Ca2SnO4 (Pbam), W substituting for Sn, 1 in 4 by GGA-PBEsol (remark: doubtful) -> net spin magnetic moment per cell 0.125 μ_B, maximum local spin moment 0.079 μ_B